DFT-PBEsol gives wurtzite ZnO doped with Na on 8.33% of cation sites and charge-compensated by vacancies on 4.17% of the O sites (stress-free, one Zn44Na4O46 SQS, most favourable unconstrained ferroelectric reversal path identified in a cell of 48 f.u.) (remark: not checked against measurements) a transition-state energy for polarization switching, relative to the initial polar state of 44.4 meV per formula unit. r2SCAN+rVV10 gives vacancy-compensated Zn-doped Pca2₁ ZrO2, Zn on 3.12% of cation sites and vacancies on 1.56% of O sites ((001) film, equibiaxial strain -2%, one SQS realization (Zr31ZnO63), lowest unconstrained path found for polarization switching in 32 f.u.) (remark: not checked against measurements; the path passes a structure below both polar states) a transition-state energy for polarization switching, relative to the initial polar state of 25.4 meV per formula unit.